the gas-phase dissociative ionization e⁻ + B(OMe) → B⁺ + OCH3 + 2 e⁻ / ωB97M-V//ωB97X-D3(BJ) (remark: not checked against measurements) / thermodynamic threshold (T = 0 K) 14.56 eV